Simulation summary

compound & symmetry & case & experimental value & functional & remark & result \\
\hline
K1 Na2 Ni1 O2 & I4/mmm & - & - & r2SCAN & - & G 11 GPa; Young modulus 31 GPa \\
La1 O4 Sb1 & P2$_1$/c & - & - & r2SCAN+rVV10 & - & crystallographic density D$_x$ 6.19 g cm⁻³; energy of cohesion 5.70 eV atom⁻¹ \\
Fe2 O3 & C2/c & - & Fe2 O3 (hematite, R-3c): Curie-Weiss temperature -2000 K & r2SCAN linear response & - & linear-response Curie–Weiss temperature Θ$_{CW}$ -1382 K; MFA Curie temperature from linear-response J$_{ij}$ 1297 K; spin-wave stiffness D from linear response 944 meV Å² \\
Al1 C2 Pa2 & I4/mmm & - & - & PBEsol & - & B$_0$ 163 GPa \\
Cd5 Cu1 Pd6 & Immm & - & - & r2SCAN & - & net magnetic moment μ 0.00 μB/atom \\
Na7Ni3Al10O24 & Amm2 & - & - & r2SCAN & the magnetic order is undecided & net magnetic moment μ 0.07 μB/atom \\
Ti2Co3RhIn2 & Pn-3m & - & - & r2SCAN & - & computed band gap E$_g$ 0.00 eV \\
AlCrO3 & R-3 & (2-1-13) surface & - & r2SCAN+U & - & surface formation energy 2.07 J/m2 \\